Calculated properties

formula  space group  case  method  remark  energy of defect formation with the Fermi level at the gap centre [eV]  lowest-formation-energy charge state at midgap [e]  formation energy E<sub>f</sub> of the defect with charge +2 for a Fermi level at the top of the valence band [eV]  formation energy E<sub>f</sub> of the defect with charge 0 for a Fermi level at the top of the valence band [eV]
α-Si3N4  P31c  interstitial Mg, with the pure elements as reservoirs  HSE06 hybrid DFT  a lower state may be missing; not checked against measurements  1.61  2  -4.52  3.85